- NiSbO2 [C2221], +3% uniaxial strain along [100], other dimensions held: PBEsol net moment 0.26 μB/atom
- LaIrSb [I41md]: PBEsol (remark: without LO-TO splitting) top optical phonon 224 cm-1
- CaLiYIn [F4̄3m]: LDA density of states within about 0.2 eV of the Fermi level 0.665 states/eV per atom, mean Fermi velocity 3.458 10⁵ m/s
- Cu₂SnTe₃ [Imm2], at 1.5 GPa: r²SCAN volume 27.9 Å³/atom
- CdI2-type nickel dioxide, shear strain of +4.5% between the [112̄0] and [0001] directions: HSE06+D3 theoretical band gap 2.64 eV
- ordered Ta₀.₅Nb₀.₅W₂ [Cmm2]: WC density of states within about 0.2 eV of the Fermi level 0.504 states/eV per atom
- SiSSe [Ima2], (010) biaxial strain, ε = +2%: PET-OMAD-S+D3(BJ) (machine-learned potential) (remark: doubtful: it relaxed to a cell whose proportions differ from the given one's by over 8%) energy relative to the unstrained cell 2.997 meV/atom, mean in-plane stress, positive in tension 0.883 GPa
- B2CSe [I-42d]: PBEsol mean electron mass 0.32 m_e